First-principles data

r2SCAN predicts that TaMnRuIr (No. 216) has an average QTAIM atomic volume of Ta of 12.4 Å^3, an average QTAIM atomic volume of Mn of 10.2 Å^3, an average QTAIM atomic volume of Ru of 17.1 Å^3 and an average QTAIM atomic volume of Ir of 20.3 Å^3. r2SCAN+U gives Ba₃Co₂O₈ (No. 166) an average QTAIM atomic volume of Ba of 22.7 Å^3, an average QTAIM atomic volume of Co of 7.9 Å^3 and an average QTAIM atomic volume of O of 14.5 Å^3. r2SCAN gives YMgPt2Ge2 (P-3m1) an average QTAIM atomic volume of Y of 15.3 Å^3, an average QTAIM atomic volume of Mg of 5.4 Å^3, an average QTAIM atomic volume of Pt of 26.1 Å^3 and an average QTAIM atomic volume of Ge of 18.2 Å^3. r2SCAN+rVV10 gives LiNpZrSe₄ (No. 74) an average QTAIM atomic volume of Li of 4.2 Å^3, an average QTAIM atomic volume of Np of 21.5 Å^3, an average QTAIM atomic volume of Zr of 13.7 Å^3 and an average QTAIM atomic volume of Se of 37.0 Å^3. r2SCAN+rVV10 predicts that Tl₄IBr₃ (No. 65) has an average QTAIM atomic volume of Tl of 33.2 Å^3, an average QTAIM atomic volume of I of 48.6 Å^3 and an average QTAIM atomic volume of Br of 39.5 Å^3. r2SCAN gives Ti₂NbAlC (No. 123) an average QTAIM atomic volume of Ti of 11.2 Å^3, an average QTAIM atomic volume of Nb of 17.8 Å^3, an average QTAIM atomic volume of Al of 21.4 Å^3 and an average QTAIM atomic volume of C of 12.7 Å^3. r2SCAN gives Sr2PtCu3 (Pmm2) an average QTAIM atomic volume of Sr of 19.1 Å^3, an average QTAIM atomic volume of Pt of 29.8 Å^3 and an average QTAIM atomic volume of Cu of 21.7 Å^3. r2SCAN+rVV10 gives VN₃S₂Cl₂ (No. 2) an average QTAIM atomic volume of V of 7.8 Å^3, an average QTAIM atomic volume of N of 14.7 Å^3, an average QTAIM atomic volume of S of 18.9 Å^3 and an average QTAIM atomic volume of Cl of 27.5 Å^3.